r²SCAN predicts that ErNiSb in P4/nmm (remark: 4f moments left out) has a magnetic moment per atom of 0.00 μ_B/atom.
HSE (25% exact exchange in Si, 33% in Ge) gives Ge_(1−x)Si_x (x = 50%) doped with 10^19.85 cm⁻³ Ga and grown at 900 °C an acceptor depth of 0.0306 eV.
r²SCAN predicts that PaIr3B2 in C2/m has a ΔE_f of -0.40 eV/atom.
r²SCAN gives Dy3Y2Pd2Pb in C2/m a cell volume per atom of 26.2 Å^3/atom.
r²SCAN gives Ti3CuC2 MAX phase a cell volume per atom of 12.0 Å^3/atom.
HSE (32% exact exchange) defect energies with charge neutrality gives AlGaN:Si (Al content 88%, Si concentration 10^17.7 cm⁻³, T_growth = 1300 °C, Δμ(N) = −1 eV) a log10 of the free electron concentration in cm⁻³ of 17.21, a log10 of the concentration of fixed negative charges in cm⁻³ of 17.15 and a supersaturation μ − μ_sat of the donor species of -0.0328 eV.
r²SCAN gives Li2Sr3Ni3P2 in R-3m (remark: the magnetic order is undecided) a site magnetic moment (max.) of 0.51 Bohr magnetons, a saturation magnetic polarisation J_s of 0.06 T, an absolute DOS spin polarization at E_F of 62 % and an energy of the lowest non-ferromagnetic order relative to the ferromagnetic state of 0.0 meV per magnetic atom.
r²SCAN gives Al2O3: the α-Al2O3(0001) surface with 1 O and 3 H added, structure 0e752b an E − E_initial of -2.89 eV.